formula, symmetry, system, method, remark, result
MnPtAgSn, "F4̄3m, No. 216", -, DFT-PBEsol, -, calculated density 11.92 g/cc; average nearest-neighbor distance 2.784 Å; a 6.428 Å; Sn-site bond length averaged over the 8 nearest neighbours 2.784 Å
MnGeO₄, "Cmmm, No. 65", -, MACE-MPA-0 (machine-learned potential), not the ground state, volume per atom 9.7 Å³/atom
GaSbP₆, "R3m, No. 160", -1% isotropic strain within the (0001) plane, DFT-PBEsol, -, volume per atom 18.6 Å³/atom
RbAgSe, F-43m, -, DFT-PBE, -, volume per atom 32.3 Å³/atom
ordered W₀.₅Mo₀.₅S₁.₅Se₀.₅, "P3m1, No. 156", +1% isotropic strain within the (0001) plane, GFN1-xTB (tight binding), -, effective mass of electrons 0.94 m₀
BiSbS₃, "Immm, No. 71", 2 GPa, rev-vdW-DF2, doubtful, DOS near EF (about ±0.2 eV) 0.351 states/eV per atom
La3Pt2, R-3, -, SCAN, -, DOS near EF (about ±0.4 eV) 0.898 states/eV per atom
ordered In₀.₂₅Ga₀.₂₅Al₀.₅N, "P4̄2m, No. 111", -0.5% isotropic strain within the (001) plane, DFT-PBEsol, -, volume per atom 11.8 Å³/atom
ordered Cd₀.₅Zn₀.₅S, "Pm, No. 6", +1.5% isotropic strain within the (001) plane, PBE+D3(BJ), -, effective mass of electrons 0.15 m₀
ordered Sn₀.₃Ge₀.₃Si₀.₄, "Imm2, No. 44", -, MACE-MPA-0 (machine-learned potential), -, E_f 0.10 eV/atom
ordered In₀.₅Al₀.₂₅Ga₀.₂₅Se₀.₅Te₀.₅, -, atomically thin sheet, DFT-PBEsol, doubtful, IP 5.65 eV
Mn₂Te₃, "R3̄c, No. 167", +0.8% isotropic strain within the (0001) plane, DFT-PBEsol, doubtful, c-axis lattice parameter 17.12 Å; longest Te–X distance (X = first-shell neighbor) 2.652 Å
InGaAl2P4, R3m, -2% biaxial strain in the (0001) plane, DFT-PBE, -, volume per atom 21.5 Å³/atom
pyrochlore Sc2Si2O7, Fd-3m, at 6 GPa, rSCAN, -, effective mass of electrons 1.77 m₀
Rb2LiInCl6, P4/mmm, on the lattice of Cs2LiInCl6, HSE06@PBE, -, calculated VBM–CBM gap 2.49 eV
SrHf₂W₂S₆, "P4/mmm, No. 123", -, PET-OMAD-S (machine-learned potential), -, C44 43.47 GPa